Calculated properties

We ran transition-state theory on optB88-vdW//r2SCAN+rVV10 on the reaction RuO4 → RuO4 (which only trades O with the surface, and is left with no bond to it) on fluorine-functionalized amorphous SiO₂ at a coverage of 4.1 F/nm² (1.45 nm² surface unit cell, gas-phase pressure of 10 Pa) (remark: r2SCAN+rVV10 missed its lab check on sticking probabilities; a product has no bond to the surface, and might desorb; one patch of a glass that a learned potential made; other bonds change too; the slab has a lower form; with estimated vibrations) and found that its log10(net TOF / s⁻¹) at 150 °C, without competing reactions is -21.9, its log10(net TOF / s⁻¹) at 250 °C, without competing reactions is -17.7, its log10(net TOF / s⁻¹) at 350 °C, without competing reactions is -14.8 and its log10(net TOF / s⁻¹) at 450 °C, without competing reactions is -12.7.